Calculated properties

Q: What does r2SCAN+rVV10 give for C8H14Br2N2O2 (P21/c)?
A: The me* is 3.40 m_e.

Q: What does r2SCAN+rVV10 give for Li2RuBr6 (P-31m, no. 162)?
A: The me* is 3.50 m_e.

Q: What does r2SCAN+rVV10 give for K2CeDySe4 (P2/m, no. 10)?
A: The me* is 1.70 m_e.

Task: estimate the r²SCAN result for AgZnPO4 (P21).
Answer: me* 0.45 m_e

Q: What does r²SCAN give for InB3O6 (Ibam)?
A: The me* is 0.60 m_e.

Task: estimate the r2SCAN+U result for MgNiGe2O6 (C2/c, no. 15).
Answer: me* 0.37 m_e

Q: What does r²SCAN give for ZnHfN2 (I-42d, no. 122)?
A: The me* is 0.63 m_e.

Task: estimate the r2SCAN+rVV10 result for Sn3S4 (C2/m).
Answer: me* 0.20 m_e